At the r2SCAN+rVV10//rev-vdW-DF2 level, CH$_2$(ads) on Rh(111) with an initial acetylacetonate coverage of 1.9 per nm² (1.57 nm² cell, acac: acetylacetonate) (remark: the same calculation in rev-vdW-DF2 missed its lab check on clean surfaces; the slab's lower magnetic state isn't used) shows a formation energy w.r.t. CH$_4$(g) + H$_2$(g) of 0.74 eV. At the G0W0@ωB97X-D3(BJ)//ωB97X-D3(BJ) level, gaseous MoOBr4 (name: tetrabromooxomolybdenum) (remark: not checked against measurements) shows an IE of occupied level 13, numbered from the top with degenerate levels merged of 29.7 eV. At the transition-state theory on HSE06-D3(BJ)//r2SCAN+rVV10 level, the reaction NH3(g) + C2H5* → NH2* + C2H6(g) (exchange with a surface group; the molecule's H atom bonds to the surface group's C atom, and the rest of the molecule stays on the surface) at a surface Al atom on otherwise H-covered AlN(0001) (H on three top atoms in four, a neighbouring Al bears H, 1.00 nm² cell) (remark: not checked against measurements; a higher saddle may lie on the way; the barrier may be largely the molecule's release from another site) shows a log10 of the rate coefficient in s⁻¹ for crossing the barrier out of the adsorbed state at 1100 °C of 8.0, a log10 of the rate coefficient in s⁻¹ for crossing the barrier out of the adsorbed state at 1350 °C of 8.8 and a log10 of the rate coefficient in s⁻¹ for crossing the barrier out of the adsorbed state at 1600 °C of 9.4. According to HSE06 (partly with r2SCAN force constants) + T-matrix and Boltzmann transport, a Rh dopant on a Si site (Rh$_{Si}$) in zinc-blende GeSi (ordered model, neutral, 1 unpaired electron) (remark: the same calculation in r2SCAN missed its lab check; leaves out scattering by the defect's spin or reorientation; rough, as it's largely extrapolated to long waves; rough, as its electronic state depends on the k-points; the real, disordered material conducts heat much less well) has a phonon heat conductivity for 1 × 10²¹ defects per cubic centimeter at 300 K of 6.66 W/(m K). According to HSE06, F_O in amorphous Ga-Zn oxide (Ga:Zn = 1:5) (at an O site originally bonded to Zn at 1.88 Å, Zn at 1.90 Å, Ga at 1.98 Å) (remark: a learned potential made the glass; not checked against measurements; one site in one model) has a Fermi level, counted upwards from the conduction band minimum, at which the ion takes two electrons and parts into a neutral O vacancy and a distant ion (charge +1) of 0.41 eV. At the CCSD(T)//ωB97X-D3(BJ) level, the gas-phase dissociative electron attachment e⁻ + GaCpCl2 → GaCpCl⁻ (rearranged) + Cl (remark: not checked against measurements) shows an E$_{th}$ (thermochemical, 0 K) of 1.27 eV. At the r2SCAN+rVV10 level, initially bare Au(111), after adsorbing 3.4 O per nm² (0.87 nm² cell) (remark: a rebuilt layer, which a real surface needn't reach) shows an initial mean Bader charge of surface Au later bonded to 1 added O of -0.03 e, a mean net atomic charge (Bader) after modification, surface Au with 1 added O neighbours of 0.21 e, an average backbond length to Au before the modification for surface Au bound to 1 of the added O (intact backbonds only) of 2.907 Å and a final mean length of surviving Au–Au back bonds at surface Au coordinated by 1 added O of 2.941 Å. At the harmonic transition-state theory on RPBE//rev-vdW-DF2 level, SiH$_2$I$_2$(a) → SiHI$_2$(a) + H(a) on Si-terminated t-WSi$_2$(112) predosed to a coverage of 12.9 O atoms/nm² (1.24 nm² cell) (remark: the surface itself rearranges; it may split as it lands; may include a further rebuilding of the surface; the reactant is unbound in this method, so this means little) shows a log10 k$_{fwd}$ (s⁻¹) at 200 °C of -1.2, a log10 k$_{fwd}$ (s⁻¹) at 300 °C of 1.2 and a log10 k$_{fwd}$ (s⁻¹) at 400 °C of 2.9. According to PBEsol, Hf-site co-substituted SrHfO$_3$ perovskite (1 Mg + 1 W, 8-f.u. cell) (lowest arrangement found, stress-free, space group P-1, pseudocubic axes a ≤ b ≤ c) (remark: the same calculation in PBEsol on the r2SCAN+rVV10 structure missed its lab check) has an ε$_∞$ along a of 4.53, a clamped-ion permittivity along the b axis of 4.55 and a high-frequency dielectric constant along c of 4.51. At the r2SCAN + transition-state theory with r2SCAN vibrations level, TiSi (No. 62) (stoichiometric crystal) (remark: this method missed its lab check on diffusion in compounds; leaves out a mechanism that could be faster; a lower path may exist) shows a D$_0$ of Ti for net transport (not tracer), ∥ c of 9 cm²/s. According to HSE06, a P dopant on an O site (P$_{O}$) in baddeleyite-type HfO$_2$ (threefold O site, charge +1, P relaxed off the site, like an interstitial beside a vacancy) has an interatomic distance from P to its 3rd nearest Hf among the neighbours of P and of its original site of 2.53 Å, a longitudinal spring constant between phosphorus and its 3rd nearest hafnium atom among the neighbors of its relaxed and initial positions of 6.9 eV/Å², a d(P–O) for the 2nd closest O neighboring P or its starting site of 2.58 Å, a P–O stretching force constant for the 2nd nearest O atom among the neighbors of P and of its initial site of 1.2 eV/Å², an interatomic distance from P to its 3rd nearest O among the neighbours of P and of its original site of 3.06 Å and a longitudinal spring constant between phosphorus and its 3rd nearest oxygen atom among the neighbors of its relaxed and initial positions of 1.4 eV/Å². According to r2SCAN, an O atom (bonded to 2 In and 2 Zn; 3.34 Å from the defect) at an O vacancy (charge +2; the missing O was bonded to 1 In and 3 Zn; nearest metals Zn at 1.9 Å, Zn at 2.4 Å, Zn at 2.4 Å, In at 2.6 Å and Zn at 3.1 Å) in amorphous multicomponent oxide with In, Ga and Zn cations in a mole ratio of 2:1:2 (remark: such values missed their lab check; a learned potential made the glass) has a NQCC C_Q for ¹⁷O of 2.93 MHz and an EFG tensor asymmetry of 0.79. According to r2SCAN with a full core hole, an O atom (neighbours Ga at 1.91 Å (which has 4 O), Ga at 2.07 Å (5 O), In at 2.23 Å (5 O), In at 2.24 Å (7 O)) in amorphous In-Ga oxide (In:Ga = 3:1) (defect-free, quenched sample 5, 1 eV broadening, energy scale calibrated to ZnO's measured peak) (remark: such values missed their lab check; a learned potential made the glass) has an O K-edge XANES onset energy at σ = 0.25 Mb of 532.33 eV, a center of mass of the O K-edge XAS spectrum between 528 and 548 eV of 538.52 eV, an O K-edge XAS peak position (1st of 3 peaks) of 533.9 eV, an O K-edge photoabsorption peak location (no. 2 of 3) of 536.9 eV and an O K-edge XAS peak energy E$_{peak}$ (3rd of 3) of 540.6 eV. At the r2SCAN with a full core hole level, an O atom (neighbours Ga at 1.81 Å (which has 4 O), In at 2.07 Å (4 O), In at 2.42 Å (6 O); 2.03 Å from the defect) at an O vacancy (charge +2; the missing O was bonded to 1 In and 2 Ga; nearest metals Ga at 2.0 Å, In at 2.4 Å, Ga at 3.0 Å, Ga at 3.1 Å and Ga at 3.2 Å) in amorphous multicomponent oxide with In, Ga and Zn cations in a mole ratio of 1:2:1 (remark: such values missed their lab check; a learned potential made the glass) shows an O K-edge absorption onset shift relative to the same atom without the defect of -0.16 eV and a centre-of-gravity shift of the O K-edge absorption spectrum with respect to the same atom in the defect-free cell of -0.15 eV. At the r2SCAN level, substitutional Ga adjacent to substitutional C (Ga$_{Ge}$–C$_{Ge}$) in diamond-cubic Ge (at the measured lattice, charge -1, C3v symmetry, local vibrational mode: the highest of 2, 2-fold degenerate) shows a ¹²C→¹³C isotope shift of the harmonic frequency for the defect's C atom of -19.2 cm^-1. At the rev-vdW-DF2 level, the band of the Mo-Cl stretch of Cl bonded to Mo (one mode per cell) at the reacting site after the step O-MoCl3(OH)* + H2O → O-MoCl2(OH)2* + HCl (earlier: MoCl5 binds at O-H and loses Cl as HCl, then H2O replaces the grafted group's Cl with OH, releasing HCl) on alpha-cristobalite SiO$_2$ (101) surface carrying 4.9 × 10¹⁴ single silanols/cm² (1.6 nm² cell) (remark: not checked against measurements; the product may have lower forms) shows an out-of-plane IR intensity per cell of 23 km/mol. At the HSE06 level, hydrogen interstitial defect in a-Sn-Zn-O, Sn/Zn = 1/2 (154-atom sample no. 3) (remark: a learned potential made the glass; the activation energy is too high, to judge by measurements on In-Ga-Zn oxides) shows an E$_m$ (long-range, from the deepest site), q = +1 of 1.27 eV. According to optB88-vdW on rev-vdW-DF2 geometries, an ordered monolayer of the amine C8H19N (R-NH2 → RNH2*, R = octyl) on bare CoSi2(111), ending in a Si-Co-Si trilayer (3.28 molecules per nm², 2 per cell) (remark: this kind of calculation missed its lab check; such changes were mostly too negative; noisy by about 0.05 eV) has a work-function modification Δϕ due to the coating of -2.77 eV. According to optB88-vdW//rev-vdW-DF2, C$_2$H$_5$* on Si-terminated HfSi(210) (cell axes b < c < a) (remark: the same calculation in rev-vdW-DF2 missed its lab check) has a formation energy w.r.t. CH$_4$(g) + H$_2$(g) of 1.12 eV. According to r2SCAN, interstitial He at the Si core of the 90° Shockley partial in SiC (F-43m) (Burgers vector 1/6⟨112⟩, line along ⟨110⟩, glide plane (111), core structure: glide set, with the double-period reconstruction, one defect per 12.3 Å of line) has a nearest-neighbor distance of He at the dislocation core, charge state 0 of 2.11 Å, a Löwdin charge on He at the dislocation core in charge state 0 of 0.09 e, a distance from the dislocation core center to the most stable site, q = 0 of 1.6 Å and a Voronoi excess volume, before segregation, of its most favourable core site at charge 0 of 5.3 %. At the r2SCAN with a full core hole level, an O atom (neighbours Ga at 1.91 Å (which has 5 O), Zn at 1.95 Å (4 O), Zn at 1.98 Å (4 O), In at 2.20 Å (6 O)) in amorphous multicomponent oxide with In, Ga and Zn cations in a mole ratio of 2:3:1 (defect-free, quenched sample 3, 1 eV broadening, energy scale calibrated to ZnO's measured peak) (remark: not checked against measurements; a learned potential made the glass) shows an oxygen K-shell absorption cross-section σ at the spectrum's only peak of 1.21 Mb. At the r2SCAN level, B_Si + H near the Si$_3$N$_4$/Si(001) interface (9.3 Å into the Si from interface 1) (remark: one site in one model; shallow levels aren't counted) shows a most stable charge state over the full Si bandgap of 0.00 e. According to r2SCAN, an O atom (bonded to 2 In and 2 Zn; 3.14 Å from the defect) at an O vacancy (charge 0; the missing O was bonded to 1 In and 3 Zn; nearest metals Zn at 1.5 Å, Zn at 1.6 Å, Zn at 1.6 Å, In at 2.4 Å and Zn at 3.6 Å) in amorphous multicomponent oxide with In, Ga and Zn cations in a mole ratio of 1:1:4 (remark: not checked against measurements; a learned potential made the glass; with the core hole its sign may differ) has an initial-state contribution to the O 1s binding energy shift from the average over O atoms in the defect-free film of -0.12 eV and a change in the atom's initial-state O 1s binding energy on introducing the defect of 0.03 eV. According to harmonic transition-state theory on rev-vdW-DF2, the reaction Si3H8* → SiH3SiH2* + SiH3* on Ni-terminated δ-Ni2Si(100) (axes b < a < c) precovered with 2.9 CH2CHCH2 per nm² (1.05 nm² cell) (remark: this method missed its lab check on clean surfaces' barriers; the layer rearranges into a higher form than its reference, and a lower one may exist) has a log10 γ (reaction probability per gas-phase collision with the surface, no blocking by the layer, 300 °C) of 0.0.